DFT results

a-SiCN:H with 39 at.% H (modeled as Si36N22C28H54), one CO molecule, static geometry at the minimum-energy site of one simulation cell, centre 2.22 Å from the closest atom of the guest-free glass, closest contact O···H = 2.52 Å
functional: r2SCAN+rVV10
remark: the glass is a bond-switching model; for the intact gas, which may also react with the glass
harmonic vibrational frequency of the guest's highest mode with the glass atoms frozen: 2150 cm-1
2nd highest harmonic vibrational wavenumber of the guest in the rigid glass: 160 cm-1
harmonic wavenumber ν̃ of the 3rd highest guest mode in a rigid glass matrix: 130 cm-1
4th highest harmonic frequency from the guest-only partial Hessian: 130 cm-1
5th highest harmonic frequency from the guest-only partial Hessian: 90 cm-1
6th highest harmonic frequency from the guest-only partial Hessian: 60 cm-1

hydrogen-free a-SiOC containing 9 at.% carbon (Si42C10O64 cell), one Kr atom, static geometry at the minimum-energy site of one simulation cell, centre 3.48 Å from the closest atom of the guest-free glass, closest contact Kr···O = 3.49 Å
functional: r2SCAN+rVV10
remark: the glass is a bond-switching model
harmonic vibrational frequency of the guest's highest mode with the glass atoms frozen: 50 cm-1
2nd highest harmonic vibrational wavenumber of the guest in the rigid glass: 40 cm-1
harmonic wavenumber ν̃ of the 3rd highest guest mode in a rigid glass matrix: 30 cm-1

P2O5-SiO2 glass with an atomic ratio Si:P of 8:1 (model composition Si32P4O74), one CO molecule, site of lowest insertion energy in one supercell, nearest atom of the unperturbed glass 3.05 Å from its center, tightest contact O–O 3.08 Å, thermal motion neglected
functional: r2SCAN+rVV10
remark: the glass is a bond-switching model
harmonic vibrational frequency of the guest's highest mode with the glass atoms frozen: 2190 cm-1
2nd highest harmonic vibrational wavenumber of the guest in the rigid glass: 120 cm-1
harmonic wavenumber ν̃ of the 3rd highest guest mode in a rigid glass matrix: 110 cm-1
4th highest harmonic frequency from the guest-only partial Hessian: 90 cm-1
5th highest harmonic frequency from the guest-only partial Hessian: 70 cm-1
6th highest harmonic frequency from the guest-only partial Hessian: 30 cm-1

hydrogenated amorphous silicon nitride (SiN:H) with 20% H (modelled as Si44N62H26), one triplet O2 molecule, at one cell's bottleneck, in a ring of 7 Si and 7 N atoms, centred 1.27 Å from the nearest atom of the undisturbed glass, closest contact O to H 1.76 Å, at the transition state
functional: r2SCAN+rVV10
remark: the glass is a bond-switching model; the search can miss sites where the gas takes an electron or reacts; for the intact gas, which may also react with the glass; the gas is partly an ion, which semilocal DFT favours; some of the gas's spin passes to the glass
harmonic vibrational frequency of the guest's highest mode with the glass atoms frozen: 1180 cm-1
2nd highest harmonic vibrational wavenumber of the guest in the rigid glass: 460 cm-1
harmonic wavenumber ν̃ of the 3rd highest guest mode in a rigid glass matrix: 360 cm-1
4th highest harmonic frequency from the guest-only partial Hessian: 310 cm-1
5th highest harmonic frequency from the guest-only partial Hessian: 300 cm-1

organosilicate glass (SiCOH) with two methyl groups to three Si (modelled as Si27C18O45H54), one H2O molecule, at one cell's bottleneck, in a ring of 7 Si and 7 O atoms, centred 2.22 Å from the nearest atom of the undisturbed glass, closest contact H to H 1.95 Å, at the transition state
functional: r2SCAN+rVV10
remark: the glass is a bond-switching model; a lower path may be missing
harmonic vibrational frequency of the guest's highest mode with the glass atoms frozen: 3880 cm-1
2nd highest harmonic vibrational wavenumber of the guest in the rigid glass: 3790 cm-1
harmonic wavenumber ν̃ of the 3rd highest guest mode in a rigid glass matrix: 1560 cm-1
4th highest harmonic frequency from the guest-only partial Hessian: 440 cm-1
5th highest harmonic frequency from the guest-only partial Hessian: 400 cm-1
6th highest harmonic frequency from the guest-only partial Hessian: 280 cm-1

a-SiCN:H with 21 at.% H (modeled as Si46N32C26H28), one CO2 molecule, static geometry at the minimum-energy site of one simulation cell, centre 2.24 Å from the closest atom of the guest-free glass, closest contact O···H = 2.27 Å
functional: r2SCAN+rVV10
remark: the glass is a bond-switching model; bonds of the glass change; for the intact gas, which may also react with the glass; counted from a lower form of the glass
harmonic vibrational frequency of the guest's highest mode with the glass atoms frozen: 2400 cm-1
2nd highest harmonic vibrational wavenumber of the guest in the rigid glass: 1350 cm-1
harmonic wavenumber ν̃ of the 3rd highest guest mode in a rigid glass matrix: 630 cm-1
4th highest harmonic frequency from the guest-only partial Hessian: 620 cm-1
5th highest harmonic frequency from the guest-only partial Hessian: 130 cm-1
6th highest harmonic frequency from the guest-only partial Hessian: 100 cm-1

amorphous sp² network of BN, one Ar atom, at the saddle point of the hop through one cell's limiting aperture, centered 2.09 Å from the closest atom of the undeformed glass, nearest contact Ar–B 2.32 Å
functional: r2SCAN+rVV10
remark: the glass is a bond-switching model; bonds of the glass change; counted from a lower form of the glass; one of the path's saddles is unconfirmed, so the barrier may be too low
harmonic vibrational frequency of the guest's highest mode with the glass atoms frozen: 370 cm-1
2nd highest harmonic vibrational wavenumber of the guest in the rigid glass: 220 cm-1

a-SiOCN (11 at.% H, Si40O40N18C10H14 supercell), one NO molecule, static geometry at the minimum-energy site of one simulation cell, centre 2.82 Å from the closest atom of the guest-free glass, closest contact O···H = 2.72 Å
functional: r2SCAN+rVV10
remark: the glass is a bond-switching model; the search can miss sites where the gas takes an electron or reacts
harmonic vibrational frequency of the guest's highest mode with the glass atoms frozen: 1980 cm-1
2nd highest harmonic vibrational wavenumber of the guest in the rigid glass: 130 cm-1
harmonic wavenumber ν̃ of the 3rd highest guest mode in a rigid glass matrix: 80 cm-1
4th highest harmonic frequency from the guest-only partial Hessian: 60 cm-1
5th highest harmonic frequency from the guest-only partial Hessian: 50 cm-1

a-SiBCN (8 at.% H, Si28B24N54C8H10 supercell), one NH3 molecule, static geometry at the minimum-energy site of one simulation cell, centre 2.24 Å from the closest atom of the guest-free glass, closest contact N···Si = 2.05 Å
functional: r2SCAN+rVV10
remark: the glass is a bond-switching model; for the intact gas, which may also react with the glass
harmonic vibrational frequency of the guest's highest mode with the glass atoms frozen: 3460 cm-1
2nd highest harmonic vibrational wavenumber of the guest in the rigid glass: 3430 cm-1
harmonic wavenumber ν̃ of the 3rd highest guest mode in a rigid glass matrix: 3340 cm-1
4th highest harmonic frequency from the guest-only partial Hessian: 1650 cm-1
5th highest harmonic frequency from the guest-only partial Hessian: 1620 cm-1
6th highest harmonic frequency from the guest-only partial Hessian: 1320 cm-1

organosilicate glass (SiCOH) with CH3/Si = 1/3 (Si30C10O55H30 model), one He atom, at the saddle point of the hop through one cell's limiting aperture, centered 2.08 Å from the closest atom of the undeformed glass, nearest contact He–H 2.19 Å
functional: r2SCAN+rVV10
remark: the glass is a bond-switching model
harmonic vibrational frequency of the guest's highest mode with the glass atoms frozen: 210 cm-1
2nd highest harmonic vibrational wavenumber of the guest in the rigid glass: 110 cm-1

amorphous hydrogenated silicon carbide (a-SiC:H) containing 42 at.% hydrogen (Si40C44H60 model), one Ne atom, static geometry at the minimum-energy site of one simulation cell, centre 2.41 Å from the closest atom of the guest-free glass, closest contact Ne···H = 2.45 Å
functional: r2SCAN+rVV10
remark: the glass is a bond-switching model
harmonic vibrational frequency of the guest's highest mode with the glass atoms frozen: 100 cm-1
2nd highest harmonic vibrational wavenumber of the guest in the rigid glass: 40 cm-1

a-C:H with 36 at.% H (modeled as C96H54), one Ar atom, migration bottleneck of one amorphous cell, 27 C in the ring, nearest atom of the unperturbed glass 1.47 Å from the centre, shortest contact Ar···H = 2.23 Å, at the saddle point
functional: r2SCAN+rVV10
remark: the glass is a bond-switching model
harmonic vibrational frequency of the guest's highest mode with the glass atoms frozen: 270 cm-1
2nd highest harmonic vibrational wavenumber of the guest in the rigid glass: 180 cm-1

amorphous organosilicate dielectric (SiCOH) containing one -CH3 group per silicon atom (simulated as Si22C22O33H66), one H2O molecule, static geometry at the minimum-energy site of one simulation cell, centre 1.33 Å from the closest atom of the guest-free glass, closest contact H···O = 1.87 Å
functional: r2SCAN+rVV10
remark: the glass is a bond-switching model
7th highest harmonic frequency from the guest-only partial Hessian: 180 cm-1
8th highest harmonic frequency from the guest-only partial Hessian: 110 cm-1
9th highest harmonic frequency from the guest-only partial Hessian: 80 cm-1

amorphous Al2SiO5, one triplet O2 molecule, at one cell's bottleneck, in a ring of 2 Al, 3 Si and 5 O atoms, centred 1.64 Å from the nearest atom of the undisturbed glass, closest contact O to Al 2.01 Å, at the transition state
functional: r2SCAN+rVV10
remark: a learned potential made the glass; the search can miss sites where the gas takes an electron or reacts
harmonic vibrational frequency of the guest's highest mode with the glass atoms frozen: 1370 cm-1
2nd highest harmonic vibrational wavenumber of the guest in the rigid glass: 390 cm-1
harmonic wavenumber ν̃ of the 3rd highest guest mode in a rigid glass matrix: 340 cm-1
4th highest harmonic frequency from the guest-only partial Hessian: 290 cm-1
5th highest harmonic frequency from the guest-only partial Hessian: 280 cm-1

amorphous Si:H at 10 at.% H concentration (cell composition H12Si108), one HF molecule, at one cell's bottleneck, in a ring of 7 Si atoms, centred 1.93 Å from the nearest atom of the undisturbed glass, closest contact H to Si 1.87 Å, at the transition state
functional: r2SCAN+rVV10
remark: a learned potential made the glass; for the intact gas, which may also react with the glass
harmonic vibrational frequency of the guest's highest mode with the glass atoms frozen: 1960 cm-1
2nd highest harmonic vibrational wavenumber of the guest in the rigid glass: 640 cm-1
harmonic wavenumber ν̃ of the 3rd highest guest mode in a rigid glass matrix: 470 cm-1
4th highest harmonic frequency from the guest-only partial Hessian: 300 cm-1
5th highest harmonic frequency from the guest-only partial Hessian: 250 cm-1

FSG (SiOF) with 7 at.% F (modeled as Si36F8O68), one NH3 molecule, static geometry at the minimum-energy site of one simulation cell, centre 2.16 Å from the closest atom of the guest-free glass, closest contact H···F = 2.01 Å
functional: r2SCAN+rVV10
remark: the glass is a bond-switching model
harmonic vibrational frequency of the guest's highest mode with the glass atoms frozen: 3550 cm-1
2nd highest harmonic vibrational wavenumber of the guest in the rigid glass: 3520 cm-1
harmonic wavenumber ν̃ of the 3rd highest guest mode in a rigid glass matrix: 3420 cm-1
4th highest harmonic frequency from the guest-only partial Hessian: 1640 cm-1
5th highest harmonic frequency from the guest-only partial Hessian: 1630 cm-1
6th highest harmonic frequency from the guest-only partial Hessian: 1290 cm-1

densified amorphous SiO2, one CH4 molecule, at one cell's lowest site, centred 2.97 Å from the nearest atom of the undisturbed glass, closest contact H to O 2.52 Å, at rest
functional: r2SCAN+rVV10
remark: the glass is a bond-switching model
harmonic vibrational frequency of the guest's highest mode with the glass atoms frozen: 3200 cm-1
2nd highest harmonic vibrational wavenumber of the guest in the rigid glass: 3160 cm-1
harmonic wavenumber ν̃ of the 3rd highest guest mode in a rigid glass matrix: 3150 cm-1
4th highest harmonic frequency from the guest-only partial Hessian: 3040 cm-1
5th highest harmonic frequency from the guest-only partial Hessian: 1540 cm-1
6th highest harmonic frequency from the guest-only partial Hessian: 1530 cm-1

non-crystalline HfO2, one Kr atom, transition state at the bottleneck of one cell, ring of 6 Hf and 6 O atoms, centered 0.51 Å from the nearest atom of the unperturbed glass, shortest Kr–Hf distance 2.55 Å
functional: r2SCAN+rVV10
remark: a learned potential made the glass; bonds of the glass change; one of the path's saddles is unconfirmed, so the barrier may be too low; a lower path may be missing
harmonic vibrational frequency of the guest's highest mode with the glass atoms frozen: 270 cm-1
2nd highest harmonic vibrational wavenumber of the guest in the rigid glass: 160 cm-1

amorphous Si2N2O, one He atom, at one cell's lowest site, centred 2.76 Å from the nearest atom of the undisturbed glass, closest contact He to N 2.78 Å, at rest
functional: r2SCAN+rVV10
remark: a learned potential made the glass
harmonic vibrational frequency of the guest's highest mode with the glass atoms frozen: 240 cm-1
2nd highest harmonic vibrational wavenumber of the guest in the rigid glass: 160 cm-1
harmonic wavenumber ν̃ of the 3rd highest guest mode in a rigid glass matrix: 70 cm-1

non-crystalline Si4O5N2, one He atom, diffusion-path bottleneck for a single cell, surrounding ring of 6 Si, 3 N and 3 O, nearest atom of the undisturbed glass 2.04 Å from the centre, closest gas–glass pair He–O at 2.27 Å, evaluated at the transition state
functional: r2SCAN+rVV10
remark: a learned potential made the glass
harmonic vibrational frequency of the guest's highest mode with the glass atoms frozen: 500 cm-1
2nd highest harmonic vibrational wavenumber of the guest in the rigid glass: 250 cm-1

Si28B6P4O75 glass (a borophosphosilicate with Si, B and P in the atomic proportions 14:3:2), one CH4 molecule, TS at the diffusion bottleneck of one supercell, ring containing 5 Si, 1 B, 1 P and 7 O, centred 1.93 Å from the nearest atom of the undistorted network, closest approach H···O 2.10 Å
functional: r2SCAN+rVV10
remark: the glass is a bond-switching model
13th highest harmonic frequency from the guest-only partial Hessian: 290 cm-1
14th highest harmonic frequency from the guest-only partial Hessian: 200 cm-1

non-crystalline ZrO2, one Ne atom, TS geometry at one supercell's bottleneck, ringed by 4 Zr and 4 O atoms and centred 1.53 Å from the nearest atom of the empty host, with a closest Ne–O contact of 2.11 Å
functional: r2SCAN+rVV10
remark: a learned potential made the glass
harmonic vibrational frequency of the guest's highest mode with the glass atoms frozen: 500 cm-1
2nd highest harmonic vibrational wavenumber of the guest in the rigid glass: 260 cm-1

amorphous HfAl2O5, one H2O molecule, at one cell's bottleneck, centred 1.72 Å from the nearest atom of the undisturbed glass, closest contact H to O 1.45 Å, at the transition state
functional: r2SCAN+rVV10
remark: a learned potential made the glass; bonds of the glass change; for the intact gas, which may also react with the glass; the gas reacts beyond the saddle
7th highest harmonic frequency from the guest-only partial Hessian: 430 cm-1
8th highest harmonic frequency from the guest-only partial Hessian: 410 cm-1

non-crystalline AlN, one He atom, transition state at the bottleneck of one cell, ring of 4 Al and 4 N atoms, centered 1.26 Å from the nearest atom of the unperturbed glass, shortest He–Al distance 2.00 Å
functional: r2SCAN+rVV10
remark: a learned potential made the glass; bonds of the glass change
harmonic vibrational frequency of the guest's highest mode with the glass atoms frozen: 930 cm-1
2nd highest harmonic vibrational wavenumber of the guest in the rigid glass: 530 cm-1